the reaction O2* → 2 O* on Ru(0001) precovered with 5.9 O per nm², 1.02 nm² cell; harmonic transition-state theory on r2SCAN+rVV10//rev-vdW-DF2 (remark: the same calculation in rev-vdW-DF2 missed its lab check on clean surfaces' barriers; any barrier to entering the layer is left out; no saddle, as the path falls straight to the products); common logarithm of the reaction probability per surface collision from the gas phase at 300 °C, layer blocking not included: 0.0
dissociation of adsorbed HCOOH into adsorbed COOH and H on O-precovered Mo(110) (6.2 O atoms per nm²), simulation cell of 1.12 nm² in the surface plane; harmonic transition-state theory on rev-vdW-DF2 (remark: this method missed its lab check on clean surfaces' barriers; the barrier may be too high, as the path starts above the reactants' lowest state; the layer rearranges into a higher form than its reference, and a lower one may exist; any barrier to entering the layer is left out); common logarithm of the reaction probability per surface collision from the gas phase at 300 °C, layer blocking not included: 0.0
reaction Rh(cod)(Cp)* → Rh(cyclo[CCHCHCHCH])(cod)* + H* on Rh(111) precovered with 10.2 H per nm², 1.57 nm² cell, cod: 1,5-cyclooctadiene; harmonic transition-state theory on r2SCAN+rVV10//rev-vdW-DF2 (remark: the same calculation in rev-vdW-DF2 missed its lab check on clean surfaces' barriers; the barrier may be too high, as the path starts above the reactants' lowest state; any barrier to entering the layer is left out; the slab's lower magnetic state isn't used; may be too fast, as any rise to the separated fragments isn't counted); common logarithm of the reaction probability per surface collision from the gas phase at 300 °C, layer blocking not included: 0.0